First-principles data

When a rhodium-for-aluminum substitution (Rh_Al) in α-Al2O3 [R-3c, rhombohedral] (charge +2, spin 1, about C1 symmetry, nucleus: O with 3 Al at 1.88 to 2.03 Å and 1 Rh at 1.94 Å, 1.94 Å from the atom with the most spin) is calculated with PBEsol on HSE06 geometries (remark: the sign means little, as η is near 1), the quadrupole coupling eQVzz/h of ¹⁷O is -4.81 MHz.

We ran harmonic transition-state theory on optB88-vdW//rev-vdW-DF2 on the reaction AlH3(N(CH3)3)* → AlH3* + N(CH3)3* on Al/Cu-terminated θ-CuAl2(101) (remark: the same calculation in rev-vdW-DF2 missed its lab check on barriers; the barrier may be far too high, as the path may not begin at the reactant's lowest pose; it probably has a faster way to split) and found that its log10 of the backward rate constant in s⁻¹ (300 °C, per site at unit coverages) is 7.6 and its log10 of the reaction probability per collision from the gas (300 °C) is -0.1.

We ran PBEsol ΔSCF on r2SCAN geometries on a scandium-for-aluminum substitution adjacent to a silicon-for-aluminum substitution (Sc_Al–Si_Al) in AlN (charge -1, atom: Si with 3 N at 1.78 to 1.83 Å, 1 Al at 2.56 Å and 1 Sc at 2.59 Å, part of the defect) (remark: such values missed their lab check; the frozen core may make Si's shifts 10 to 20% too large) and found that its core-level Si 2p binding-energy shift (relative to Si on Al's site at charge +1) is -2.47 eV.

When a chromium-for-titanium substitution (Cr_Ti) in rutile TiO2 [P4_2/mnm, tetragonal] (net spin 1 μB at charge +1 and 2 μB at charge 0) is calculated with DD-r2SCAN (remark: depends on the cell's size), the mass-weighted displacement ΔQ between the charge states (+1/0) is 3.30 amu^½ Å and the largest displacement of an atom between the charge states (+1/0) is 0.14 Å.